Calculated properties

Q: What does r²SCAN give for Sc replacing Al in the Mo(110) / a-Al2O3 / Mo(110) stack with 6.2 O atoms per nm² in excess (site 2.4 Å from the electrode's outer plane (interface 1), 5 O neighbours, 8.9×10¹³ /cm²) (remark: one site in one model)?
A: The number of Bader electrons that the electrode gains from the defect is 0.02, the length of the Sc atom's shortest bond, to O is 2.000 Å and the Bader charge of the Sc atom is 2.02 e.

Q: What does HSE give for interstitial F in a heterostructure of amorphous Ta2O5 between TiN(001) electrodes carrying 5.2 extra O per square nanometre (N = 8.6×10¹³ cm⁻², 2.0 Å from the electrode's outermost plane at interface 1) (remark: one site in one model)?
A: The number of Bader electrons that the electrode gains from the defect is -0.48 and the Bader charge of the F atom is -0.69 e.

Task: estimate the LAK result for Nb on Hf's site in a stack of monoclinic HfO2(010) between Mo(110) electrodes with 5.6 more O per nm² (10.5 Å from the electrode's outer plane at interface 2, in the monoclinic HfO2, at a site bonded to 7 O, 9.4×10¹³ per cm²) (remark: one site in one model; a level is partly filled, so the charge isn't a whole one).
Answer: number of Bader electrons that the electrode gains from the defect 0.02 and Bader charge of the Nb atom 2.58 e